Simulation summary

We ran HSE06 on the C_O-Si_Al complex in corundum (Al2O3) (charge +1, spin 1, about C1 symmetry, nucleus: Al with 5 O at 1.84 to 1.98 Å and 1 C at 2.00 Å, 2.0 Å from the atom with the most spin) (remark: the isotropic part lacks core polarization) and found that its principal ²⁷Al hyperfine coupling of smallest magnitude is 15.7 MHz, its ²⁷Al principal hyperfine constant A_ii (middle in magnitude) is 16.2 MHz and its ²⁷Al principal hyperfine constant A_ii (largest in magnitude) is 31.3 MHz.